titanium monosilicide (TiSi) in Pnma, #62, paired Ti and Si vacancies; r2SCAN (remark: not checked against measurements; uses lower magnetic states in which it wasn't relaxed; the path runs obliquely to this direction); migration volume ΔV_m along [001] 1.2 Å3; Vineyard prefactor of the jump rate, c-axis hop 25 THz; absolute value of the imaginary vibrational frequency at the transition state for the jump along the c axis 3.0 THz